Computed values

Formula	Space group	Case	Theory	Remark	Substitution energy [eV]
CaMnF<sub>6</sub> (calcium manganese fluoride)	R-3, #148	copper-for-calcium substitution, 1 in 4	PBEsol	doubtful	8.21
calcium silicon nitride	Pna2<sub>1</sub>, #33	phosphorus-for-nitrogen substitution (site 1 of 2), 1 in 16	PBEsol	-	2.42